Crystal & Symmetry & Case & Method & Remark & Result \\
\hline
reaction of SiH$_{2}$Cl$_{2}$ with HBr to form SiHBrCl$_{2}$ and H$_{2}$ in the gas phase & - & - & PW6B95-D3(BJ)//ωB97X-D3(BJ) & - & reaction enthalpy at 298 K -77.4 kJ/mol \\
F⁻-mediated splitting of Al(OH)F(H$_{2}$O)-NHAl(OH)$_{2}$(H$_{2}$O) (AlN model cluster) at its Al–N bond under aqueous conditions & - & 3 added explicit waters, c(etchant) = 1 mol/L, via initial addition of the new group to the metal & LC-ωPBE-D3(BJ)/SMD//B3LYP-D4 & this method missed its lab check; the metal has fewer neighbors than in many solids, so may react far more easily than its film; the metal may hold too few waters; ωB97M-V's barriers on metals are below measured ones; forms with a further bridge, which can be much lower, were left out & Gibbs energy barrier at 25 °C (largest rise from the reactants or any minimum reached first) 49.0 kJ/mol; log10 of the Eyring rate per bond in s⁻¹ (25 °C, 1 mol/L of etchant) 4.2 \\
additional tungsten atom in the amorphous GeSe matrix & - & q = +3, ensemble mean over amorphous models, lowest-energy site in each & DFT-r2SCAN & a learned potential made the glass & Bader charge of W 1.02 e; net spin moment 1 μB \\
wurtzite GaN & P63mc & Ca on Ga's site next to a vacancy of Ga, net spin 0 μB at charge 0 and 1 μB at charge -1 & HISS & a lower electronic state was found; such values missed their lab check & vertical emission energy if radiative (electron capture at charge 0) 0.90 eV; vertical photoionization energy (electron release from charge -1) 3.12 eV; vertical emission energy if radiative (hole capture at charge -1) 0.93 eV; vertical photoionization energy (hole release from charge 0) 3.16 eV \\
amorphous InGaZnO$_{4}$ surface with 6.9 OH groups per nm² & - & band of the bend of OH bonded to two Zn (mixed with the bend of OH bonded to Ga and In; the lower in wavenumber of 2 such; one mode per cell) at the reacting site after the step O-H* + O-WF5* → (O)2WF4* + HF (earlier: WF6 binds at O-H and loses F as HF), 1.2 nm² supercell & DFT-PBEsol & not checked against measurements; one small patch, and a learned potential made the glass; the product may have lower forms & infrared intensity (per cell, field normal to the surface) 0.4 km/mol \\
bare (110) surface of NiAl & - & ordered monolayer of the carboxylic acid C19H38O2 (R-COOH → RCOO* + ½ H2, R = octadecyl), 3.46 molecules/nm², 2 per cell & BEEF-vdW on rev-vdW-DF2 geometries & this kind of calculation missed its lab check; such changes were mostly too negative & change in work function on coating -1.51 eV \\
4H-SiC & - & Cl$_\text{C}$–Ti$_\text{Si}$, 4H polytype, charge +1, spin 1, on the quasi-cubic site of C and the quasi-cubic site of Si, about Cs symmetry, nucleus: Ti with 4 C at 1.96 to 2.38 Å, 1 Cl at 2.41 Å and 1 Si at 2.63 Å, part of the defect and with the most spin & PBEsol on HSE06 geometries & the ground state is unsure & net spin on the atom (in its Voronoi cell) 0.595 electrons \\
alpha-quartz SiO$_{2}$ & P3$_{2}$21 & point defect Os$_\text{Si}$, charge +2, spin 1, about C2 symmetry, nucleus: O with 2 Si at 1.58 to 1.62 Å, 3.95 Å from the atom with the most spin, mean of 2 alike & DD-PBE0 on HSE06 geometries & the ground state is unsure & isotropic ¹⁷O hyperfine coupling a -0.33 MHz; axial ¹⁷O hyperfine coupling b (A∥ = a + 2b) -0.53 MHz; quadrupole coupling eQVzz/h of ¹⁷O -5.60 MHz; net spin on the atom (in its Voronoi cell) 0.004 electrons \\